First-principles data

Formula	Space group	Theory	E_f [eV per atom]
SrHfP2O8	P-3	DFT-HSE06	-2.96